First-principles data

According to PBEsol on r²SCAN geometries, cobalt at the scandium position (Co$_{\mathrm{Sc}}$) in cubic ScAl (Pm$\bar{3}$m) (Δμ$_i$ ≤ 0 and vacancy E$_f$ ≥ 0 as the only bounds on the rich limits, no limits from other compounds) (remark: not checked against measurements; may not be converged with the cell's size) has a solution energy of Co under Sc-rich conditions, relative to bulk Co of 0.87 eV and a solution energy of Co under Al-rich conditions, relative to bulk Co of -0.06 eV.
According to DD-PBE0 on r²SCAN geometries, silver interstitial in amorphous Si$_3$N$_4$ (q = +1 e, Fermi level in mid-gap, arithmetic mean over the global-minimum sites of the cells) (remark: not checked against measurements; a learned potential made the glass; the guest binds to a flaw of the glass in some cells) has an incorporation energy relative to an isolated Ag atom of -1.02 eV.